Computed values

| Compound | Case | Method | Remark | a_iso(²⁷Al) [MHz] | ²⁷Al anisotropic hyperfine constant b (A∥ = a + 2b) [MHz] |
|---|---|---|---|---|---|
| w-aluminum nitride | V_{N}-Sc_{Al}, charge -2, spin 1/2, about C1 symmetry, nucleus: Al with 3 N at 1.95 to 1.98 Å, 2.77 Å from the atom with the most spin | PBEsol on HSE06 geometries | the isotropic part lacks core polarization | 306 | 16.0 |